Simulation summary

MS1 gives Ag2SrI4 (space group C2/m) a hole effective mass (harmonic mean over directions) of 0.812 m0.
MGGAC gives Pb5CdS6 (space group P-3m1) a hole effective mass (harmonic mean over directions) of 0.241 m0.
r²SCAN+D4 gives CaZn4S4Se (space group R3m) a hole effective mass (harmonic mean over directions) of 0.477 m0.
r2SCAN meta-GGA predicts that CdAc2O4 (space group I4/mmm) has a hole effective mass (harmonic mean over directions) of 0.592 m0.